orthorhombic perovskite NaTaO<sub>3</sub> (Pnma), H interstitial defect; a hydrogen-like model (on r2SCAN's band mass) (remark: a hydrogen-like estimate); defect's donor level, below the conduction-band bottom 0.00 eV; defect's deepest level, from the nearer band edge 0.00 eV
Ba<sub>4</sub>Ti<sub>11</sub>O<sub>26</sub> (P1); r2SCAN; density 4.64 g/cm³; energy above competing phases 23 meV/atom; cohesive energy 6.63 eV/atom